Calculated properties

* Cr2B3 (Cmcm): DFT-r2SCAN bare Drude plasma energy 2.35 eV, minimum unscreened plasma energy over polarizations 1.87 eV, plasmonic figure of merit −ε′/ε″ at 633 nm 0.01, total solar absorptance of an opaque surface 42 %, visible light transmittance of a 10 nm film 23 %, hyperbolic spectral bandwidth Δ(ħω) 0.00 eV
* Zr6CoPd (I4/mmm): DFT-r2SCAN bare Drude plasma energy 3.51 eV, minimum unscreened plasma energy over polarizations 3.17 eV, lowest plasmon frequency 15.87 eV, plasmonic figure of merit −ε′/ε″ at 633 nm 0.36, total solar absorptance of an opaque surface 36 %, visible light transmittance of a 10 nm film 22 %
* Sr4YTi3O12 (Im-3m): DFT-r2SCAN bare Drude plasma energy 1.48 eV, lowest plasmon frequency 0.77 eV, optical transparency window width ΔE above the plasmon 2.73 eV, total solar absorptance of an opaque surface 86 %, visible light transmittance of a 10 nm film 95 %, average interband contribution to Im(ε) in the 800–2500 nm range 0.68
* MoNi2Pd (P4/mmm): DFT-r2SCAN bare Drude plasma energy 5.95 eV, minimum unscreened plasma energy over polarizations 4.93 eV, lowest plasmon frequency 9.31 eV, plasmonic figure of merit −ε′/ε″ at 633 nm 0.16, total solar absorptance of an opaque surface 30 %, visible light transmittance of a 10 nm film 14 %
* La6Ge2PTe3 (C2/m): r2SCAN+rVV10 bare Drude plasma energy 2.62 eV, minimum unscreened plasma energy over polarizations 2.43 eV, lowest plasmon frequency 10.87 eV, interband threshold energy E_ib 0.59 eV, total solar absorptance of an opaque surface 67 %, visible light transmittance of a 10 nm film 49 %
* AgCu2TeSe (P21/m): DFT-r2SCAN bare Drude plasma energy 3.13 eV, minimum unscreened plasma energy over polarizations 1.43 eV, lowest plasmon frequency 1.79 eV, optical transparency window width ΔE above the plasmon 0.00 eV, total solar absorptance of an opaque surface 61 %, visible light transmittance of a 10 nm film 73 %
* IrCu2Zn (I-4m2): DFT-r2SCAN bare Drude plasma energy 5.50 eV, minimum unscreened plasma energy over polarizations 5.39 eV, lowest plasmon frequency 15.99 eV, plasmonic figure of merit −ε′/ε″ at 633 nm 0.25, total solar absorptance of an opaque surface 38 %, visible light transmittance of a 10 nm film 24 %
* CaLa5Ag6 (Cmmm): DFT-r2SCAN bare Drude plasma energy 3.71 eV, minimum unscreened plasma energy over polarizations 3.32 eV, lowest plasmon frequency 10.50 eV, plasmonic figure of merit −ε′/ε″ at 633 nm 0.20, total solar absorptance of an opaque surface 40 %, visible light transmittance of a 10 nm film 37 %
* MgZnGa14 (Cmmm): DFT-r2SCAN bare Drude plasma energy 9.26 eV, minimum unscreened plasma energy over polarizations 8.73 eV, lowest plasmon frequency 13.67 eV, plasmonic figure of merit −ε′/ε″ at 633 nm 3.1, total solar absorptance of an opaque surface 8 %, visible light transmittance of a 10 nm film 8 %
* ScRh4B4 (P42/nmc): DFT-r2SCAN bare Drude plasma energy 3.60 eV, minimum unscreened plasma energy over polarizations 3.17 eV, lowest plasmon frequency 22.40 eV, total solar absorptance of an opaque surface 44 %, visible light transmittance of a 10 nm film 21 %, hyperbolic spectral bandwidth Δ(ħω) 0.00 eV
* DyPdIn (P-62m): DFT-r2SCAN bare Drude plasma energy 3.81 eV, minimum unscreened plasma energy over polarizations 3.00 eV, total solar absorptance of an opaque surface 45 %, visible light transmittance of a 10 nm film 27 %, average interband contribution to Im(ε) in the 800–2500 nm range 27
* AuSb2P (Cm): DFT-r2SCAN bare Drude plasma energy 6.84 eV, minimum unscreened plasma energy over polarizations 5.95 eV, lowest plasmon frequency 16.14 eV, plasmonic figure of merit −ε′/ε″ at 633 nm 0.52, total solar absorptance of an opaque surface 30 %, visible light transmittance of a 10 nm film 18 %
* La3Pd8Ag (R3m): DFT-r2SCAN bare Drude plasma energy 2.06 eV, minimum unscreened plasma energy over polarizations 1.79 eV, lowest plasmon frequency 9.67 eV, total solar absorptance of an opaque surface 45 %, visible light transmittance of a 10 nm film 23 %, hyperbolic spectral bandwidth Δ(ħω) 0.00 eV
* La6P2TeS3 (C2/m): r2SCAN+rVV10 bare Drude plasma energy 3.46 eV, minimum unscreened plasma energy over polarizations 2.96 eV, lowest plasmon frequency 1.74 eV, optical transparency window width ΔE above the plasmon 0.00 eV, total solar absorptance of an opaque surface 53 %, visible light transmittance of a 10 nm film 78 %
* Sr3Cu11 (Immm): DFT-r2SCAN bare Drude plasma energy 4.57 eV, minimum unscreened plasma energy over polarizations 3.25 eV, lowest plasmon frequency 7.16 eV, plasmonic figure of merit −ε′/ε″ at 633 nm 0.76, total solar absorptance of an opaque surface 33 %, visible light transmittance of a 10 nm film 38 %
* Ba3Pt2 (R-3m): r2SCAN+rVV10 bare Drude plasma energy 2.55 eV, lowest plasmon frequency 5.96 eV, total solar absorptance of an opaque surface 63 %, visible light transmittance of a 10 nm film 57 %, hyperbolic spectral bandwidth Δ(ħω) 0.00 eV, average interband contribution to Im(ε) in the 800–2500 nm range 15